First-principles data

Task: estimate the Boltzmann equation in r2SCAN result for ilmenite cadmium metatitanate.
Answer: off-diagonal fraction κOD/κL at 300 K (BTE, r2SCAN) 7.00 %, max/min LTC anisotropy at 300 K (DFT-r2SCAN + BTE) 1.16, lattice contribution to the thermal conductivity along the least conducting axis at 300 K, calculated by solving the BTE with the r²SCAN functional 5.57 W/mK, mean fractional phonon linewidth at T = 300 K from r²SCAN Boltzmann transport calculations 2.90 % and κl,avg at T = 300 K (r²SCAN) 6.2 W/mK

Q: What does Boltzmann equation in r2SCAN+rVV10 give for YBi3S6 [P21/m, monoclinic]?
A: The off-diagonal fraction κOD/κL at 300 K (BTE, r2SCAN) is 15.71 %, the max/min LTC anisotropy at 300 K (DFT-r2SCAN + BTE) is 3.25, the lattice contribution to the thermal conductivity along the least conducting axis at 300 K, calculated by solving the BTE with the r²SCAN functional is 0.85 W/mK, the mean fractional phonon linewidth at T = 300 K from r²SCAN Boltzmann transport calculations is 3.14 % and the isotropic average of the lattice thermal conductivity tensor at 300 K (Boltzmann transport, r2SCAN meta-GGA) is 1.61 W/mK.

Q: What does Boltzmann equation in r2SCAN give for Cu2CdIn2Se5 [Cm, monoclinic]?
A: The off-diagonal fraction κOD/κL at 300 K (BTE, r2SCAN) is 2.84 % and the mean fractional phonon linewidth at T = 300 K from r²SCAN Boltzmann transport calculations is 3.77 %.

Q: What does Boltzmann equation in r2SCAN give for Sc2SeO6 [P212121, orthorhombic]?
A: The off-diagonal fraction κOD/κL at 300 K (BTE, r2SCAN) is 11.56 %, the max/min LTC anisotropy at 300 K (DFT-r2SCAN + BTE) is 1.31, the lattice thermal conductivity along the least conductive direction at 300 K (r2SCAN) is 4.14 W/mK, the mean fractional phonon linewidth at T = 300 K from r²SCAN Boltzmann transport calculations is 1.61 % and the isotropic average of the lattice thermal conductivity tensor at 300 K (Boltzmann transport, r2SCAN meta-GGA) is 4.59 W/mK.

Task: estimate the Boltzmann equation in r2SCAN+rVV10 result for LiCuAl2Te4 [I-4].
Answer: off-diagonal fraction κOD/κL at 300 K (BTE, r2SCAN) 0.75 %, max/min LTC anisotropy at 300 K (DFT-r2SCAN + BTE) 1.04, lattice contribution to the thermal conductivity along the least conducting axis at 300 K, calculated by solving the BTE with the r²SCAN functional 7.00 W/mK, mean fractional phonon linewidth at T = 300 K from r²SCAN Boltzmann transport calculations 1.15 % and isotropic average of the lattice thermal conductivity tensor at 300 K (Boltzmann transport, r2SCAN meta-GGA) 7.10 W/mK

Task: estimate the Boltzmann equation in r2SCAN result for MnIrO4 [I41md, tetragonal].
Answer: off-diagonal fraction κOD/κL at 300 K (BTE, r2SCAN) 0.54 % and mean fractional phonon linewidth at T = 300 K from r²SCAN Boltzmann transport calculations 0.54 %

Task: estimate the Boltzmann equation in r2SCAN+rVV10 result for scheelite hafnium germanate.
Answer: off-diagonal fraction κOD/κL at 300 K (BTE, r2SCAN) 3.00 %, max/min LTC anisotropy at 300 K (DFT-r2SCAN + BTE) 1.38, lattice contribution to the thermal conductivity along the least conducting axis at 300 K, calculated by solving the BTE with the r²SCAN functional 10.55 W/mK, mean fractional phonon linewidth at T = 300 K from r²SCAN Boltzmann transport calculations 1.00 % and isotropic average of the lattice thermal conductivity tensor at 300 K (Boltzmann transport, r2SCAN meta-GGA) 13.24 W/mK

Q: What does Boltzmann equation in r2SCAN give for Pr2TiO5 [Pnma]?
A: The off-diagonal fraction κOD/κL at 300 K (BTE, r2SCAN) is 10.93 % and the mean fractional phonon linewidth at T = 300 K from r²SCAN Boltzmann transport calculations is 2.76 %.

Task: estimate the Boltzmann equation in r2SCAN+rVV10 result for Sr5P8 [C2/m, monoclinic].
Answer: off-diagonal fraction κOD/κL at 300 K (BTE, r2SCAN) 4.37 %, max/min LTC anisotropy at 300 K (DFT-r2SCAN + BTE) 1.11, lattice contribution to the thermal conductivity along the least conducting axis at 300 K, calculated by solving the BTE with the r²SCAN functional 3.05 W/mK, mean fractional phonon linewidth at T = 300 K from r²SCAN Boltzmann transport calculations 2.00 % and isotropic average of the lattice thermal conductivity tensor at 300 K (Boltzmann transport, r2SCAN meta-GGA) 3.18 W/mK

Task: estimate the Boltzmann equation in r2SCAN+rVV10 result for ordered MoTe0.5Se1.5 [P3m1, trigonal].
Answer: off-diagonal fraction κOD/κL at 300 K (BTE, r2SCAN) 0.16 %, max/min LTC anisotropy at 300 K (DFT-r2SCAN + BTE) 21.84, lattice contribution to the thermal conductivity along the least conducting axis at 300 K, calculated by solving the BTE with the r²SCAN functional 1.75 W/mK, mean fractional phonon linewidth at T = 300 K from r²SCAN Boltzmann transport calculations 0.34 % and isotropic average of the lattice thermal conductivity tensor at 300 K (Boltzmann transport, r2SCAN meta-GGA) 26.14 W/mK

Q: What does Boltzmann equation in r2SCAN+rVV10 give for Al2BiSb [I-42d, tetragonal]?
A: The off-diagonal fraction κOD/κL at 300 K (BTE, r2SCAN) is 0.49 %, the max/min LTC anisotropy at 300 K (DFT-r2SCAN + BTE) is 1.13, the lattice contribution to the thermal conductivity along the least conducting axis at 300 K, calculated by solving the BTE with the r²SCAN functional is 16.86 W/mK, the mean fractional phonon linewidth at T = 300 K from r²SCAN Boltzmann transport calculations is 0.27 % and the r²SCAN+rVV10 κl,avg at T = 300 K is 18.35 W/mK.

Q: What does Boltzmann equation in r2SCAN give for calcium monoaluminate [P21/m, monoclinic]?
A: The off-diagonal fraction κOD/κL at 300 K (BTE, r2SCAN) is 3.25 %, the max/min LTC anisotropy at 300 K (DFT-r2SCAN + BTE) is 1.78, the lattice thermal conductivity along the least conductive direction at 300 K (r2SCAN) is 12.15 W/mK, the mean fractional phonon linewidth at T = 300 K from r²SCAN Boltzmann transport calculations is 1.06 % and the isotropic average of the lattice thermal conductivity tensor at 300 K (Boltzmann transport, r2SCAN meta-GGA) is 16.68 W/mK.